Calculated properties

We ran r2SCAN+rVV10 on AgUBr6 in P-31m, no. 162 and found that its theoretical lowest direct bandgap is 1.29 eV and its theoretical SOC-corrected band gap is 1.18 eV. When MgP6N12H4 in Cmce is calculated with HSE06, the theoretical lowest direct bandgap is 5.68 eV and the theoretical SOC-corrected band gap is 5.64 eV. When BaZn(SeO4)2 in R-3, no. 148 is calculated with HSE06, the theoretical lowest direct bandgap is 5.56 eV and the theoretical SOC-corrected band gap is 5.36 eV. We ran HSE06 on Fr2AsBr5 in I4mm and found that its theoretical lowest direct bandgap is 3.60 eV, its theoretical SOC-corrected band gap is 3.33 eV and its theoretical spin-orbit-corrected direct band-gap energy is 3.55 eV.